Simulation summary

crystal; system; method; remark; result
gas-phase reaction HCl + cyclo[OSiH2OSiH2OSiH2OSiH2] → HOSiH2OSiH2OSiH2OSiH2Cl; "second reactant: a molecular model of a siloxane ring of four Si; surface modeled: silica"; transition-state theory with Eckart tunneling on PBE0-D3(BJ)//ωB97X-D3(BJ); "not checked against measurements; part of the path wasn't followed, so the barrier may be higher"; "log10 of the rate constant in cm³ molecule⁻¹ s⁻¹ (100 °C, high-pressure limit) -23.6; log10 of the rate constant in cm³ molecule⁻¹ s⁻¹ (200 °C, high-pressure limit) -21.4; log10 of the rate constant in cm³ molecule⁻¹ s⁻¹ (300 °C, high-pressure limit) -19.9; log10 of the rate constant in cm³ molecule⁻¹ s⁻¹ (400 °C, high-pressure limit) -18.8"
amorphous InGaZnO4; "O atom (bonded to 1 In, 1 Ga and 1 Zn; 2.75 Å from the defect) at interstitial H (charge -1; as H on metal; nearest metals Zn at 1.6 Å, In at 2.1 Å, Zn at 2.8 Å, In at 3.0 Å and Ga at 3.3 Å)"; DFT-r2SCAN; "such values missed their lab check; a learned potential made the glass; usually not the lowest form at this charge"; "quadrupole coupling C_Q of ¹⁷O 5.31 MHz; field-gradient asymmetry η 0.16"
AlN (wurtzite), Mg content 4.17% and Si content 4.17% of cation sites; fully relaxed, one Al44Mg2Si2N48 SQS, uniform switching through the layered hexagonal (P6_3/mmc) structure; DFT-PBEsol; not checked against measurements; "switching barrier 198.8 meV per formula unit; energy of the reversed state relative to the start, with the dopants left in place 0.9 meV per formula unit; spontaneous polarization (half the charge switched along c) 133.9 μC/cm²"
a vacancy of Se in free-standing monolayer 1T-HfSe2; -; r2SCAN+rVV10; "depends on the cell's size; not checked against measurements"; "formation energy when neutral (from solid Se) 3.41 eV; formation energy when neutral (Hf-rich) 1.21 eV; formation energy when neutral (Se-rich) 3.41 eV"
amorphous Al2O3 with 7.2 OH per nm²; "reaction O-H* + MoCl5 → O-MoCl4* + HCl at a full inhibitor layer of trichloro(propyl)silane (bound by Si(nPr)Cl3 + H* → SiC3H7Cl2* + HCl; 2.7 per nm²), less one molecule per cell,, 1.11 nm² cell"; rev-vdW-DF2//r2SCAN+rVV10; "not checked against measurements; one patch of a glass that a learned potential made; the slab has a lower form"; "transition-state energy (relative to the separated reactants) -0.10 eV; activation barrier (from the adsorbed state) 1.06 eV; shift of the transition-state energy by the inhibitor (inhibited less uninhibited surface, each at its best site) 0.91 eV; reaction energy (from the separated reactants to the adsorbed products) -0.76 eV; reaction energy (from the separated reactants to the separated products) -0.77 eV"
α-quartz SiO2(0001) with a geminal silanol density of 9.7 nm⁻²; "C atom (in C12H31N4W; bonded to 3 H and N; C-N 1.45 Å; one of 2 alike) of reacted W(NtBu)2(NMe2)2 (turned into C12H31N4W (with H from the slab, on O)), coverage 0.70 × 10¹⁴ cm⁻²"; r2SCAN ΔSCF on r2SCAN+rVV10 geometries; "not checked against measurements; other products may be lower"; "core-level C 1s binding-energy shift (relative to C bonded to 3 H and N in gaseous W(NtBu)2(NMe2)2) -0.29 eV; initial-state part of the C 1s shift (relative to C bonded to 3 H and N in gaseous W(NtBu)2(NMe2)2) 0.35 eV; final-state (screening) part of the C 1s shift (relative to C bonded to 3 H and N in gaseous W(NtBu)2(NMe2)2) -0.64 eV"
slab model of the monoclinic Hf0.5Zr0.5O2 (110) surface (P21/c, free-standing, 8 cation layers); hafnium planes alternating with zirconium planes, each surface carrying 1 NH in place of 1 O per 38 Å² cell; HSE06 on r2SCAN+rVV10 geometries; "not checked against measurements; sensitive to the arrangement of H"; "magnitude of the difference between its faces' vacuum levels 0.04 eV; change in ionisation energy from the bare film (from the bulk band edge, mean of both faces) -0.28 eV"
aqueous etch step in which water breaks the Si-H bond of SiGe (modeled as the cluster Si(GeH3)2(SiH3)-H); +3 explicit H2O, pure H2O, associative; ωB97M-V/SMD//B3LYP-D4; this method missed its lab check; "gas-phase electronic part of the Gibbs energy barrier at 25 °C 135.7 kJ/mol; continuum solvation part of the Gibbs energy barrier at 25 °C -30.9 kJ/mol; zero-point part of the Gibbs energy barrier at 25 °C -9.9 kJ/mol; thermal enthalpy part of the Gibbs energy barrier at 25 °C -1.6 kJ/mol; entropic (-TΔS) part of the Gibbs energy barrier at 25 °C 48.8 kJ/mol"
gaseous Ru(CNMe); name: (methyl isocyanide)ruthenium; ωB97M-V//ωB97X-D3(BJ); not checked against measurements; "vertical ionization energy 6.33 eV; adiabatic ionization energy 6.10 eV; anion vertical detachment energy 0.91 eV"
pyrrole adsorbed on amorphous HfO2 with 6.7 OH per nm²; molecular adsorbate, areal density 0.84 nm⁻²; HSE06-D3//r2SCAN+rVV10; "not checked against measurements; one small patch, and a learned potential made the glass"; adsorption energy (negative if bound) -0.96 eV
pristine Co(0001); "C atom (in C2H6N; bonded to 3 H and N; one of 2 alike) of the adsorbed product of the step SiMe3* → SiMe2* + Me* (earlier: SiMe3(NMe2) dissociates at its bond to NMe2), coverage 1.19 × 10¹⁴ cm⁻²"; PBEsol ΔSCF on r2SCAN+rVV10 geometries; "not checked against measurements; the product may have lower forms"; core-level C 1s binding-energy shift (relative to C bonded to 3 H and N in gaseous SiMe3(NMe2), after adding the adsorbate-free surface's work function) -0.97 eV
monoclinic (P21/c) ZrO2 with Ca on 6.25% of the cation sites and compensating vacancies on 3.12% of the O sites; clamped to the polar phase's (111) plane at +2% biaxial strain, in its own lowest orientation, one quasi-random Zr30Ca2O62 cell; r2SCAN+rVV10; -; "mean Bader charge of Ca 1.57 e; mean Bader charge of Zr 2.67 e; mean Bader charge of O -1.34 e"